Computed values

When Mg₃Ir₂RhGa₃ [P6̄2m] is calculated with PET-OMAD-S (machine-learned potential), the energy of formation is -0.47 eV per atom.